Simulation summary

With a dielectric-dependent hybrid with spin–orbit coupling, we obtain for LaGaO3/KNbO3 on SrTiO3(001) a valence-band edge of LaGaO3 above that of KNbO3 of -0.061 eV, a calculated band gap of LaGaO3 of 5.777 eV and a calculated band gap of KNbO3 of 2.983 eV.
With HSE06 with spin–orbit coupling, we obtain for Mg0.3125Zn0.6875O/Mg0.375Cd0.0625Zn0.5625O on ZnO(0001) (remark: this method failed a lab check: barrier for holes) a valence-band edge of Mg0.3125Zn0.6875O above that of Mg0.375Cd0.0625Zn0.5625O of 0.061 eV.